[PET-OMAD-S (machine-learned potential)] Mg4IrPtIn2 (P-6m2, No. 187): Voigt–Reuss–Hill shear modulus = 30.93 GPa, Young's modulus (Voigt–Reuss–Hill average) = 83.11 GPa, elastic constant C11 = 153.9 GPa, elastic constant C12 = 107.2 GPa, elastic constant C13 = 37.78 GPa, elastic constant C33 = 140.8 GPa
[HSE06+D3(BJ)] HfSTe (P3m1, No. 156) (remark: doubtful: it includes the strain energy of another functional's geometry): formation enthalpy = -1.4 eV/atom
[r2SCAN+D3(BJ)] barium sulfate (Pnma, No. 62), point defect V_Ba^{×}, cell size N_atoms = 48: net spin magnetisation per cell = 2 Bohr magnetons, largest single-site spin moment (m_max) = 0.162 Bohr magnetons
[r²SCAN] Ag3CuCo2Sn2 (R-3m) (remark: doubtful): spin polarisation in the vicinity of the Fermi level = -33.98 %, largest single-site spin moment (m_max) = 1.557 Bohr magnetons
[SCAN0] BeY3CrS7 (P63, No. 173) (remark: not the ground state): calculated largest gap near E_F = 2.889 eV, calculated E_gap (HOMO-LUMO) = 2.889 eV, largest single-site spin moment (m_max) = 3.037 Bohr magnetons
[HSE06] Na3BrI2 (Immm, No. 71), point defect I_Br^{×}, cell size N_atoms = 30: calculated largest gap near E_F = 4.686 eV, calculated E_gap (HOMO-LUMO) = 4.686 eV
[r²SCAN] Ir2CuAl4 (R-3m, No. 166): near-Fermi-level density of states (DOS, window half-width ≈ 0.2 eV) = 0.232 states/eV per atom
[HSE06] MgCd2HgTe4 (Pm), neutral Te vacancy (next to 1 Cd, 1 Hg and 2 Mg), 32-atom cell, from the pure elements: energy of formation = 2.3 eV
[optB88-vdW] B20 PtAl (P213, No. 198): near-Fermi-level density of states (DOS, window half-width ≈ 0.4 eV) = 0.235 states/eV per atom
[vdW-DF2] Fe3W (Pm-3m, No. 221): near-Fermi-level density of states (DOS, window half-width ≈ 0.4 eV) = 1.022 states/eV per atom, spin polarisation in the vicinity of the Fermi level = -34.91 %, largest single-site spin moment (m_max) = 0.747 Bohr magnetons
[PBEsol] TaMo8 (I4/mmm, No. 139): near-Fermi-level density of states (DOS, window half-width ≈ 0.4 eV) = 0.548 states/eV per atom
[LDA] CsCdAs, (100)-cut slab, ≈9-Å-thick layer with the outermost As substituted by Bi, indices in the ordered crystal's lattice basis: E_vac − E_F = 2.7 eV
[r²SCAN] Ta4Mo5 (I4/mmm, No. 139), point defect Hf_Ta, 1 out of 12: ΔE_sub = 0.5 eV
[PBEsol] Ni5PtAl2 (I4/mmm): polycrystalline Poisson's ratio ν (Hill average) = 0.299, v_L (polycrystal) = 5.924 km s⁻¹, polycrystalline transverse sound velocity = 3.169 km s⁻¹, elastic Debye temperature θ_D = 465.4 K
[AM05] MgAg3 (P63/mmc), (0001) surface, 4.7 Å film (remark: doubtful: it includes the strain energy of another functional's geometry): specific surface energy = 1.0 J/m^2
[optB88-vdW] La2GaAl2Ge (P-6m2, No. 187), (11-20) facet, 8.6 Å thick film (remark: doubtful: it includes the strain energy of another functional's geometry): specific surface energy = 1.3 J/m^2